DFT results

RuMn3V4 [Pmmm] | r²SCAN | log-log slope of magnetic moment versus volume: 2.01 | inverse volume compressibility: 113 GPa
Co2Mo [Cmcm] | r²SCAN | log-log slope of magnetic moment versus volume: 2.74 | inverse volume compressibility: 193 GPa
CoPrGe2 [Cmcm] | r²SCAN (remark: 4f moments left out) | log-log slope of magnetic moment versus volume: 11.1 | inverse volume compressibility: 92.0 GPa
AlCo8 [I4/mmm] | r²SCAN | log-log slope of magnetic moment versus volume: 0.41 | inverse volume compressibility: 196 GPa
CoY2C [Immm] | r²SCAN+rVV10 | log-log slope of magnetic moment versus volume: 0.86 | inverse volume compressibility: 66.3 GPa
Ti4MnBi2 [I4/mcm] | r²SCAN | log-log slope of magnetic moment versus volume: 1.50 | inverse volume compressibility: 80.6 GPa
MoVTi [P3m1] | r²SCAN | log-log slope of magnetic moment versus volume: 9.34 | inverse volume compressibility: 169 GPa
IrVTi2 [P42/mmc] | r²SCAN | log-log slope of magnetic moment versus volume: 2.14 | inverse volume compressibility: 198 GPa
Au2Pd9Cr [P4/mmm] | r²SCAN | log-log slope of magnetic moment versus volume: 0.67 | inverse volume compressibility: 174 GPa
Ga2RhMgBa [P4/mmm] | r²SCAN | log-log slope of magnetic moment versus volume: 3.76 | inverse volume compressibility: 64.9 GPa
CrScC2 [P63/mmc] | r²SCAN | log-log slope of magnetic moment versus volume: 3.46 | inverse volume compressibility: 189 GPa
PdCo3Ti4 [R-3m] | r²SCAN | log-log slope of magnetic moment versus volume: 2.27 | inverse volume compressibility: 156 GPa
Co2TiSc [P4/mmm] | r²SCAN | log-log slope of magnetic moment versus volume: 1.91 | inverse volume compressibility: 129 GPa
CoV [Pm-3m] | r²SCAN | log-log slope of magnetic moment versus volume: 0.53 | inverse volume compressibility: 211 GPa
PdCo6Ti5 [Cmmm] | r²SCAN | log-log slope of magnetic moment versus volume: 1.63 | inverse volume compressibility: 167 GPa
Ti5Mn4Pd [P4/mmm] | r²SCAN | log-log slope of magnetic moment versus volume: 5.36 | inverse volume compressibility: 127 GPa
V3Se4S2 [P-6m2] | r²SCAN+rVV10 | log-log slope of magnetic moment versus volume: 0.39 | inverse volume compressibility: 32.2 GPa
AlSc8C4 [I4/m] | r²SCAN | log-log slope of magnetic moment versus volume: 3.31 | inverse volume compressibility: 90.8 GPa
RhCo3Hf4 [R-3m] | r²SCAN | log-log slope of magnetic moment versus volume: 1.51 | inverse volume compressibility: 160 GPa
Rh2NbTi5 [I4/mmm] | r²SCAN | log-log slope of magnetic moment versus volume: 1.58 | inverse volume compressibility: 161 GPa
FeNi3 [P4/mmm] | r²SCAN | log-log slope of magnetic moment versus volume: 0.79 | inverse volume compressibility: 202 GPa
Ir5Ni [Amm2] | r²SCAN | log-log slope of magnetic moment versus volume: 3.78 | inverse volume compressibility: 341 GPa
Cu2Ni5Cr [I4/mmm] | r²SCAN | log-log slope of magnetic moment versus volume: 1.35 | inverse volume compressibility: 193 GPa
Fe2TaHf [Fm-3m] | r²SCAN | log-log slope of magnetic moment versus volume: 2.23 | inverse volume compressibility: 184 GPa
ScNiPt6 [P4/mmm] | r²SCAN | log-log slope of magnetic moment versus volume: 1.77 | inverse volume compressibility: 225 GPa
Sn4Co2La3 [C2/m] | r²SCAN | log-log slope of magnetic moment versus volume: 0.65 | inverse volume compressibility: 65.6 GPa
MnAlGe (manganese aluminum germanide) [Pnma] | r²SCAN | log-log slope of magnetic moment versus volume: 1.48 | inverse volume compressibility: 71.0 GPa
PdCoBa2O6 [C2/m] | r²SCAN+U | log-log slope of magnetic moment versus volume: 0.25 | inverse volume compressibility: 111 GPa
Ti4GeSe8 [R-3m] | r²SCAN | log-log slope of magnetic moment versus volume: 1.62 | inverse volume compressibility: 40.5 GPa
Al2PdBa2 [R-3m] | r²SCAN | log-log slope of magnetic moment versus volume: -0.79 | inverse volume compressibility: 19.2 GPa
AgPd6Rh [P4/mmm] | r²SCAN | log-log slope of magnetic moment versus volume: 0.67 | inverse volume compressibility: 175 GPa
NiSeCl [Pmmn] | r²SCAN+rVV10 | log-log slope of magnetic moment versus volume: 0.69 | inverse volume compressibility: 31.1 GPa